Calculated properties

- Au9Ni2Pt (C2/m, #12): HSE06 (remark: doubtful: the cells may be in different spin or electronic states, so their differences needn't come from the stated change) density of states within about 0.4 eV of the Fermi level 0.268 states/eV per atom, energy of mixing from PtAu3 and NiAu3 in the R-3m structure -129.8 meV/atom
- zinc-blende AlP: PET-OMat-S (machine-learned potential) volume 20.9 Å³/atom
- Ge2SbTl (I-42d, #122): r²SCAN lowest optical phonon at the zone centre (negative if imaginary) 29.56 cm⁻¹
- Al3Hf2W (R-3m, #166), -1.5% strain applied along the [0001] axis: r2SCAN+SOC density of states within about 0.2 eV of the Fermi level 0.573 states/eV per atom, energy relative to the unstrained cell 3.048 meV/atom, uniaxial stress, positive in tension -3.816 GPa
- Hg3SeTe2 (P3m1, #156): HSE06 (remark: doubtful: it includes the strain energy of another functional's geometry) formation energy -0.27 eV/atom
- GaIn2N3 (P-3m1, #164), under 15 GPa: DD-r2SCANH theoretical band gap 2.17 eV
- BaAuAs (P-6m2): PBEsol elastic Debye temperature 216.0 K
- V6CN2 (P-31m): r²SCAN theoretical band gap 0.00 eV
- FeMnNi (I4mm): MACE-MPA-0 (machine-learned potential) lowest optical phonon at the zone centre (negative if imaginary) 121.7 cm⁻¹
- Br3Cs2IMg (Immm, #71): r²SCAN formation energy -1.92 eV/atom
- InSc2Te (R3m, #160): MACE-MPA-0 (machine-learned potential) lowest optical phonon at the zone centre (negative if imaginary) 71.82 cm⁻¹
- Au2GaSc (Fm-3m, #225): BEEF-vdW elastic constant C44 31.88 GPa, Poisson's ratio (Hill average) 0.426
- C2LaNY2 (P-3m1, #164), +2% equibiaxial strain in (0001): LDA density of states within about 0.2 eV of the Fermi level 1.167 states/eV per atom, energy relative to the unstrained cell 9.178 meV/atom, mean in-plane stress, positive in tension 4.527 GPa
- IrAlO4 (I41md): PBEsol (remark: doubtful) resistivity at 300 K 30.2 μΩ cm
- stannite-type CdCu2GeTe4, under 2 GPa: vdW-DF3-opt2 lowest optical phonon at the zone centre (negative if imaginary) 31.48 cm⁻¹
- ordered Si0.5Sn0.25Ge0.25 (Cc, #9), -2% strain applied along the [001] axis: r²SCAN lowest optical phonon at the zone centre (negative if imaginary) 78.08 cm⁻¹